Computed values

r²SCAN+SOC gives substitutional indium on the bismuth site in hexagonal Bi1 Ga5 Sr5 (P-6m2, no. 187) (1-in-4 replacement) an electronic density of states near the Fermi level (within about 0.4 eV) of 0.276 states/eV per atom.

DFT-PBEsol predicts that TiV3In2 (Amm2) has an electronic density of states near the Fermi level (within about 0.4 eV) of 1.116 states/eV per atom, a G_Hill of 75.94 GPa, an E_VRH of 192.4 GPa, a frequency of the highest optical mode at Γ in the computed cell of 281.3 cm^-1, a V2In–Ti2In mixing energy (I4/mmm endmembers as reference) of 45.12 meV/atom and a Hill-averaged Poisson ratio of 0.267.

DFT-HSE06 predicts that Si substituting for As in PtPd5As (P4/mmm) (1 in 4) has an electronic density of states near the Fermi level (within about 0.4 eV) of 0.411 states/eV per atom.

optPBE-vdW gives a neutral copper-on-lanthanum antisite in tetragonal Ca2 Cu1 La1 (P4mm, no. 99) (32-atom supercell) an electronic density of states near the Fermi level (within about 0.4 eV) of 1.076 states/eV per atom.

DFT-PBEsol predicts that a neutral strontium-on-indium antisite in monoclinic In1 Sr6 Zn1 (C2/m, no. 12) (32-atom supercell) (remark: doubtful: the average over energy may be far from the value at the Fermi level itself, and can even change the other way) has an electronic density of states near the Fermi level (within about 0.4 eV) of 1.033 states/eV per atom.

r²SCAN+SOC predicts that a neutral zinc-on-gold antisite (next to 1 Zn) in rhombohedral Au2 Ba6 Pt1 Zn1 (R3, no. 146) (30-atom supercell) has an electronic density of states near the Fermi level (within about 0.4 eV) of 0.833 states/eV per atom.

DFT-r2SCAN predicts that substitutional manganese on the iron site in trigonal Ba3 Fe2 Nb1 O9 (P-3m1, no. 164) (1-in-4 replacement) has an electronic density of states near the Fermi level (within about 0.4 eV) of 0.092 states/eV per atom, an electron spin polarization in an energy window around E_F of 27.90 %, a cell spin magnetic moment of 17 Bohr magnetons and a max. atomic spin moment m_s of 3.963 Bohr magnetons.

DFT-PBEsol gives substitutional iridium on the tungsten site in hexagonal Rh3 W1 (P6_3/mmc, no. 194) (1-in-6 replacement) an electronic density of states near the Fermi level (within about 0.4 eV) of 0.894 states/eV per atom.